Co2CuAu3In6 (P2/m); WC (remark: doubtful: it includes the strain energy of another functional's geometry); energy of mixing from CoAuIn2 and CuAuIn2 in the Cmmm structure: -9.903 meV/atom